DFT results

compound; system; theory; transition-state interatomic distance of the H–C bond made in the reaction [Å]; transition-state interatomic distance of the Fe–N bond made in the reaction [Å]; R(N-H) in the transition-state geometry, bond broken [Å]; TS bond length r(Fe–C), shortest of 5 bonds broken in the reaction [Å]; TS bond length r(Fe–C), longest of 5 bonds broken in the reaction [Å]; lower bound on the imaginary mode frequency at the first-order saddle point [1/cm]
α-cristobalite SiO2(101) with 4.9 single silanols per nm²; "reaction O-Fe(C5H5)* + N2H4 → O-Fe(NHNH2)* + CpH (co-reactant's ligand exchange; following O-H* + FeCp2 → O-Fe(C5H5)* + CpH; the grafted Fe is bonded to one O and one OH of the surface), 1.63 nm² cell"; r²SCAN+rVV10; 1.26; 1.97; 1.55; 2.18; 2.81; 796